formula  symmetry  case  theory  heat of solution of Ge on C's site [eV]  heat of solution of Ge on C's site at saturation [eV]  change of volume by one atom of Ge on C's site [Å³]
Hf2TiC3  P-3m1  dilute Ge solute  r2SCAN  1.93  2.71  12.7
TiNb3C4  #65  isolated Ge solute atom  r2SCAN  3.44  3.44  12.1